Calculated properties

tetragonal TlPaO₄ [#88]
functional: HSE06
calculated E_g^dir: 3.11 eV

BaZn5 [P6/mmm]
functional: r²SCAN
solar absorptance α_s (flat surface): 32 %
localised surface plasmon Q factor (−ε_1/ε_2) for 250 nm light: 1.23
R(250 nm): 62 %
light transmittance τ_v of a layer of thickness 10 nm under daylight illumination: 15 %
reflectance difference between polarizations at 250 nm: 2 points
ω_p,mid/ω_p,max (principal values): 0.81

Na3AuSe2 [R-3c]
functional: r2SCAN+rVV10
static dielectric constant κ: 7.6

orthorhombic KCaBr₃ [#63]
functional: r2SCAN, of the electrons alone
n_max − n_min: 0.022
refraction index: 1.714

hexagonal BaNi₂Zn₃In₆ [#191]
functional: GGA-PBEsol
density: 7.75 g cm⁻³
density of states at the Fermi energy: 0.25 per eV per atom

SrSc2S4 [Pnma], temperature: 300
functional: Boltzmann equation in r2SCAN
average κ_L at 300 K (BTE, r2SCAN): 3.76 W m⁻¹ K⁻¹
smallest principal value of the lattice thermal conductivity tensor at 300 K calculated with the r²SCAN functional: 2.67 W m⁻¹ K⁻¹
κ_L,max/κ_L,min (r2SCAN, 300 K): 2.2
r2SCAN average phonon linewidth-to-frequency ratio at 300 K: 1.4 %
Wigner coherence term as a fraction of the total lattice thermal conductivity at 300 K (r2SCAN, Boltzmann transport): 9 %

MgInPb2 [P4/mmm]
functional: r²SCAN
calculated VBM–CBM gap: 0.00 eV

NbTeI [R3m], gap: G0W0, wavelength: 1064, thickness: 500
functional: derived from G0W0@r2SCAN
quasi-particle gap from single-shot GW: 0.80 eV

monoclinic Cs₂CaSnO₄ [#11]
functional: DD-r2SCANH with spin-orbit coupling
calculated VBM–CBM gap: 6.05 eV

trigonal La₂GeI₂ [#164]
functional: HSE06+D3
heat of formation: -1.45 eV per atom

rhombohedral Na₃LuO₂F₂ [#166]
functional: r²SCAN
heat of formation: -3.00 eV per atom

monoclinic LiAgNb₂O₆ [#9], gap: HSE06, wavelength: 1310, thickness: 500
functional: r2SCAN+rVV10 with independent particles and HSE06's gap, where absorption reaches 1 per μm
remark: by direct transitions alone, 0.18 eV above the indirect gap
photon energy at which the absorption coefficient reaches 1 μm⁻¹: 3.30 eV

rhombohedral Na₃HoCl₆ [#146]
functional: HSE06
remark: 4f levels left out
calculated E_g^dir: 6.95 eV

rhombohedral Cs₃K₄I [#166]
functional: r²SCAN
density: 1.53 g cm⁻³
E_hull (compound itself excluded from the hull): 68 meV atom⁻¹
cohesive energy (E_coh): 1.21 eV per atom
density of states at the Fermi energy: 0.78 per eV per atom

tetragonal MgIn₃ [#139]
functional: r²SCAN
calculated VBM–CBM gap: 0.00 eV

tetragonal MgInN [#129]
functional: r2SCAN+rVV10
bandwidth of hyperbolic dispersion: 1.77 eV
CIE 1976 a,b chroma: 18
lightness in CIE L*a*b* colour space: 71
a* value: 11
b* value: 14
minimum plasma energy over polarizations: 1.08 eV